Computed values

We ran HSE on TiGeO4 (space group I-4m2) and found that its formation enthalpy is -2.45 eV/atom. We ran GGA-PBEsol on YRhNiB2C (space group I-4m2) and found that its in-plane ρλ product is 22.21 10⁻¹⁶ Ω m², its out-of-plane (c-axis) ρλ product is 17.56 10⁻¹⁶ Ω m², its ν_H is 0.328, its longitudinal acoustic velocity (polycrystalline average) is 6.820 km/s, its transverse acoustic velocity v_T in polycrystalline form is 3.447 km/s and its elastic Debye temperature θ_D is 513.2 K.